DFT results

Compound; System; Functional; Remark; Result
Ni(CH₃N(CH₃)CH₂CHN(CH₃)CH₃)* → Ni* + CH₃N(CH₃)CH₂CHN(CH₃)CH₃* on Ni(111); -; harmonic transition-state theory on optB88-vdW//rev-vdW-DF2; the same calculation in rev-vdW-DF2 missed its lab check on barriers; "log10 of the rate constant of the forward reaction in s⁻¹ at 200 °C 1.0; log10 of the rate constant of the forward reaction in s⁻¹ at 300 °C 2.8; log10 of the rate constant of the forward reaction in s⁻¹ at 400 °C 4.0; log10 kb (s⁻¹ per site, unit coverages) at 300 °C 7.4"
reaction Ru(tmm)(CO)3* → Ru(CO)3* + tmm* on Al-terminated RuAl(100) precovered with 14.9 Al per nm²; 1.61 nm² cell, tmm: trimethylenemethane; harmonic transition-state theory on rev-vdW-DF2; "this method missed its lab check on clean surfaces' barriers; the surface itself rearranges; an adsorbed state may be short-lived; the barrier may be far too high, as the path may not begin at the reactant's lowest pose; the layer is metastable; the path may rise further; only an estimate, as no saddle converged; may be too fast, as any rise to the separated fragments isn't counted"; "log10 of the rate constant of the forward reaction in s⁻¹ at 200 °C 4.2; log10 of the rate constant of the forward reaction in s⁻¹ at 300 °C 5.8; log10 of the rate constant of the forward reaction in s⁻¹ at 400 °C 6.9"
step Rh(CH₂CHCH₂)(CO)₂* + H* → Rh(CO)₂* + CH₃CHCH₂* on Rh(111) with a preadsorbed H coverage of 9.9 nm⁻²; 1.01 nm² cell; harmonic transition-state theory on r2SCAN+rVV10//rev-vdW-DF2; "the same calculation in rev-vdW-DF2 missed its lab check on clean surfaces' barriers; the saddle has no imaginary mode on a rigid slab; the barrier may be too low, as DFT didn't follow the whole path; DFT didn't follow the whole path; the saddle is mainly another motion than the bond's breaking; the slab's lower magnetic state isn't used; may be too fast, as any rise to the separated fragments isn't counted"; "common logarithm of the rate constant of the forward reaction in s⁻¹ per site, at 200 °C and unit coverages -4.7; common logarithm of the rate constant of the forward reaction in s⁻¹ per site, at 300 °C and unit coverages -1.5; common logarithm of the rate constant of the forward reaction in s⁻¹ per site, at 400 °C and unit coverages 0.8"
dissociation of adsorbed CH₃CH₂CH₂CH into adsorbed CH₃CH₂CH₂C and H on Si/Ti-terminated C54 TiSi₂(131) (a < b < c setting); -; harmonic transition-state theory on optB88-vdW//rev-vdW-DF2; the same calculation in rev-vdW-DF2 missed its lab check on barriers; "log10 of the rate constant of the forward reaction in s⁻¹ at 200 °C 5.5; log10 of the rate constant of the forward reaction in s⁻¹ at 300 °C 6.9; log10 of the rate constant of the forward reaction in s⁻¹ at 400 °C 7.8; log10 kb (s⁻¹ per site, unit coverages) at 300 °C 8.0"